Computed values

Crystal & System & Theory & Remark & (0/-1) level's depth below the conduction band minimum [eV] & (-1/-2) level's depth below the conduction band minimum [eV] & Acceptor ionization energy (0/-1) [eV] & (-1/-2) level relative to the valence band maximum [eV] \\
\hline
amorphous InGaZnO4 containing an O_i defect & site forming a peroxide in charge state 0, one O bonded to Ga (1.88 Å) and Zn (1.98 Å), the other to Zn (2.02 Å) and In (2.45 Å) & HISS & a learned potential made the glass; not checked against measurements, and a related check on crystals missed; a single hole may be bound too weakly; one site in one model; includes a lasting rearrangement of the glass & 1.40 & 1.81 & 2.05 & 1.64 \\